First-principles data

4H-silicon carbide (space group P6₃mc), Al_Si-Mg_Si associate, 4H polytype, charge -1, spin 1, on the hexagonal site of Si and the quasi-cubic site of Si, about Cs symmetry, nucleus: Si with 4 C at 1.82 to 1.90 Å, 1.82 Å from the atom with the most spin, mean of 2 alike / HSE / spin density integrated over the atom's Voronoi cell: 0.005 electrons / local s-channel spin population (PAW-sphere projection): -0.003 electrons / N_p↑ − N_p↓ in the atom's PAW sphere: -0.008 electrons / atomic d spin population ρ_d (PAW sphere): 0.011 electrons
monoclinic HfO2 (space group P21/c), Sc on Hf's site next to Zr on Hf's site, charge 0, spin 1/2, about C1 symmetry, nucleus: Sc with 7 O at 2.06 to 2.33 Å, part of the defect, 2.19 Å from the atom with the most spin / HSE / spin density integrated over the atom's Voronoi cell: -0.009 electrons / local s-channel spin population (PAW-sphere projection): -0.001 electrons / N_p↑ − N_p↓ in the atom's PAW sphere: -0.002 electrons / atomic d spin population ρ_d (PAW sphere): -0.009 electrons